bare (0001) face of ruthenium, reaction [C7H8N]* + Ru(tmm)(CO)3 → [C7H8N]Ru(tmm)(CO)2* + CO (Ru(tmm)(CO)3 = tricarbonyl(trimethylenemethane)ruthenium) at a full inhibitor layer of p-toluidine (bound by toluidine → C7H8N* + ½ H2; 1.9 per nm²), 1.57 nm² supercell, gas pressure 10 Pa by transition-state theory on r²SCAN+rVV10 (remark: not checked against measurements; an unconfirmed saddle; with estimated vibrations) -> base-10 logarithm of the per-site net rate in s⁻¹ at 150 °C, assuming no competing reactions -13.0, base-10 logarithm of the per-site net rate in s⁻¹ at 250 °C, assuming no competing reactions -10.7, base-10 logarithm of the per-site net rate in s⁻¹ at 350 °C, assuming no competing reactions -9.2
(-111) facet of monoclinic HfO2 bearing 2.3 terminal and 6.9 bridging chlorine atoms per square nanometer, reaction Cl* + Hf(MeCp)2Me(OMe) → Me* + Hf(MeCp)2Cl(OMe) (Hf(MeCp)2Me(OMe) = methoxo(methyl)bis(methylcyclopentadienyl)hafnium), 1.31 nm² supercell, gas pressure 10 Pa by transition-state theory on rev-vdW-DF2//r²SCAN+rVV10 (remark: this method missed its lab check on sticking probabilities; includes the strain of a crowded layer) -> base-10 logarithm of the per-site net rate in s⁻¹ at 150 °C, assuming no competing reactions -18.1, base-10 logarithm of the per-site net rate in s⁻¹ at 250 °C, assuming no competing reactions -15.5, base-10 logarithm of the per-site net rate in s⁻¹ at 350 °C, assuming no competing reactions -13.6, base-10 logarithm of the per-site net rate in s⁻¹ at 450 °C, assuming no competing reactions -12.3
amorphous Al2O3 with 7.2 OH per nm², reaction O-[C8H11O2Si]* + MoCl5 → O-MoCl4* + [C8H11O2Si]Cl at a full inhibitor layer of trimethoxy(phenyl)silane (bound by SiPh(OMe)3 + H* → SiC8H11O2* + CH4O; 1.8 per nm²), 1.11 nm² cell by HSE06-D3(BJ)//r²SCAN+rVV10 (remark: not checked against measurements; an unconfirmed saddle; one patch of a glass that a learned potential made; the slab has a lower form) -> transition-state energy relative to the separated reactants -0.12 eV, activation barrier relative to the adsorbed state 0.84 eV
Si(110), with one H on each top Si atom, reaction RuCp2 → Ru(C5H5)* + C5H5* (opening one of the surface's Si-Si bonds; RuCp2 = bis(cyclopentadienyl)ruthenium), 1.25 nm² cell by r²SCAN+rVV10 (remark: not checked against measurements; the product isn't quite the equation's) -> energy change of reaction from isolated reactants to adsorbed products 0.86 eV